Simulation summary

gas-phase reaction Rh(EtCp)(chd) → Rh(cyclo[CH2CHCHCHCHCH]) + cyclo[C(CH2CH3)CHCH2CHCH], chd: 1,3-cyclohexadiene / ωB97M(2)//PBE0-D3(BJ) (remark: not checked against measurements; a ground state's spin is unsure) / reaction enthalpy at 298 K: 388.7 kJ/mol
gas-phase ligand-exchange reaction TaI5 + SiH2Cl2 → TaHI4 + SiHCl2I / r2SCAN-D4//ωB97X-D3(BJ) (remark: not checked against measurements) / reaction enthalpy at 298 K: 19.3 kJ/mol
gas-phase abstraction reaction of SiBr4 with SiCl3 to give SiBr3 and SiBrCl3 / ωB97M-V//ωB97X-D3(BJ) / reaction enthalpy at 298 K: -15.7 kJ/mol / Gibbs energy of reaction at 100 °C and 1 bar: -20.7 kJ/mol / Gibbs energy of reaction at 200 °C and 1 bar: -22.2 kJ/mol / Gibbs energy of reaction at 300 °C and 1 bar: -23.8 kJ/mol / Gibbs energy of reaction at 400 °C and 1 bar: -25.4 kJ/mol
gas-phase silylation Pt(MeCp)(CH3)3 + SiH4 → Pt(SiH3)(CH3)3 + MeCpH, MeCpH: 1-methylcyclopentadiene / PW6B95-D3(BJ)//ωB97X-D3(BJ) (remark: not checked against measurements; a species has a lower, rearranged form) / reaction enthalpy at 298 K: 76.8 kJ/mol
gas-phase ligand-exchange reaction NbF5 + SiCl4 → NbClF4 + SiCl3F / PW6B95-D3(BJ)//ωB97X-D3(BJ) (remark: not checked against measurements) / reaction enthalpy at 298 K: -25.3 kJ/mol
gas-phase reaction Al(CH3CH(CH3)O)(CH3)2 + Si(OH)(NH2)3 → Al(CH3CH(CH3)O)(OSi(NH2)3)(CH3) + CH4, second reactant: a molecular model of a silanol on nitride; surface modeled: silicon nitride / r2SCAN-D4//ωB97X-D3(BJ) (remark: not checked against measurements; the new group bends back onto the metal, which a surface may not allow) / reaction enthalpy at 298 K: -211.3 kJ/mol
the gas-phase ligand exchange SiH2I2 + AlH3 → SiH3I + AlH2I / r2SCAN-D4//ωB97X-D3(BJ) (remark: not checked against measurements) / reaction enthalpy at 298 K: -76.9 kJ/mol
gas-phase reaction SiMe2(OMe)2 + HF → SiMeF(OMe)2 + CH4 / ωB97M(2)//PBE0-D3(BJ) / reaction enthalpy at 298 K: -156.4 kJ/mol
the gas-phase reaction Mo(acac)3 → Mo(CH3C(O)CHC(CH2)O)(acac)2 + H, acac: acetylacetonate / ωB97M-V//PBE0-D3(BJ) (remark: not checked against measurements) / reaction enthalpy at 298 K: 361.8 kJ/mol
gas-phase reaction SiH3OCH(CH3)2 → SiH3OCHCH3 + CH3 / rev-vdW-DF2//PBE0-D3(BJ) (remark: not checked against measurements) / reaction enthalpy at 298 K: 350.3 kJ/mol
gas-phase reaction SiH3CH2CHCH2 → SiH3CHCHCH2 + H / RPBE//PBE0-D3(BJ) (remark: not checked against measurements) / reaction enthalpy at 298 K: 325.5 kJ/mol
gas-phase reaction BCl2(OEt) → BCl2(OH) + C2H4 / ωB97M-V//PBE0-D3(BJ) (remark: not checked against measurements) / reaction enthalpy at 298 K: 63.6 kJ/mol / Gibbs energy of reaction at 298 K and 1 bar: 18 kJ/mol / Gibbs energy of reaction at 500 K and 1 bar: -15 kJ/mol / Gibbs energy of reaction at 700 K and 1 bar: -47 kJ/mol